Calculated properties

r2SCAN on HSE06 geometries run on diamond cubic silicon, interstitial H paired with interstitial Fe, charge 0, spin 3/2, about Cs symmetry, nucleus: Si with 3 Si at 2.36 to 2.42 Å and 1 Fe at 2.44 Å, 2.44 Å from the atom with the most spin (remark: the isotropic part lacks core polarization) finished: A_iso(²⁹Si) = -31.8 MHz, anisotropic ²⁹Si hyperfine constant b (A∥ = a + 2b) = -6.61 MHz